First-principles data

Q: What does DFT-r2SCAN give for tetragonal Ta2WB2 (#127)?
A: The E_f is -0.73 eV/atom.